formula & space group & system & functional & remark & result & measured \\
\hline
NbVO5 & Pnma & Ge substituting for O (site 3 of 4), 1 in 20 & mBEEF & - & calculated largest energy gap near the Fermi level 1.593 eV; calculated occupied-unoccupied gap 0.457 eV & - \\
trigonal I$_{6}$Li$_{2}$Pd & P-31m & - & mBEEF & doubtful & electron band mass 1.93 mₑ & - \\
monoclinic Cs$_2$GeBr$_3$Cl$_2$I & #8 & - & DFT-r2SCAN & - & electron band mass 0.43 mₑ & - \\
monoclinic Al$_4$C$_3$ & #12 & - & r²SCAN0 & - & calculated band gap 3.12 eV & Al4C3 (R-3m): band gap = 3.0 eV (approximate value) \\
inverse spinel Mg2TiO4 & Imma & neutral Mg-on-Ti antisite, 28-atom cell & DFT-PBEsol & - & mean outward displacement of first-shell atoms from the defect site 0.091 Å; largest atomic shift in the host crystal 0.115 Å & - \\
rhombohedral Ti$_6$Co$_7$ & #166 & - & MEAM (force field) & - & polycrystalline shear modulus in the Voigt-Reuss-Hill approximation 84.56 GPa; Young's modulus (Voigt–Reuss–Hill average) 218.0 GPa; elastic stiffness constant C$_{11}$ 319.3 GPa; elastic stiffness constant C$_{12}$ 128.9 GPa; elastic stiffness constant C$_{13}$ 93.25 GPa; elastic stiffness constant C$_{33}$ 288.5 GPa & - \\
tetragonal In$_{12}$GaSn$_3$ & #123 & neutral vacancy on the In sublattice (V$_{In}$) (site 5 of 5), 32-atom supercell, referenced to the pure elements & r²SCAN+SOC & doubtful: it includes the strain energy of another functional's geometry & formation enthalpy 0.06 eV & - \\
ilmenite NiTiO$_3$ & #148 & substitutional Mn impurity at the Ti site (Mn$_{Ti}$), dopant: Mn, 12.5% & N12 & not the ground state; doubtful: the moment doesn't fit the electron count, so bands are partly filled on this k-mesh & net spin magnetisation per cell 16.25 μB; largest single-site spin moment (m$_{max}$) 1.474 μB & - \\
rhombohedral Mg$_4$Zn$_3$ & #148 & neutral B interstitial (B$_{i}$), supercell size: 28 atoms, chemical potential limit: Zn-rich & DFT-HSE06 & doubtful: it includes the strain energy of another functional's geometry & formation enthalpy 1.97 eV & - \\
hexagonal Fe$_2$Si & #189 & (10$\bar{1}$0)-oriented surface, t$_{film}$ = 5.6 Å & DFT-HSE06 & doubtful: it includes the strain energy of another functional's geometry & E$_{surf}$ 1.82 J/m² & - \\
ζ′-Au$_5$Sn & - & - & HISS & doubtful: the k-mesh, or the interpolation on it, may be too coarse & N(E) within ~0.4 eV of E$_F$ 0.206 states/eV per atom & - \\
hexagonal TiIrCo & #194 & - & DFT-HSE06 & - & calculated band gap 0.00 eV & - \\